Simulation summary

Crystal	Symmetry	System	Theory	Nearest-neighbor La-O distance (charge state +1) [Å]	off-center displacement of La (charge state +1) [Å]
MgZnO2	Pmc21	La on Zn's site, an ordered alloy	DD-RSH-CAM	2.23	0.06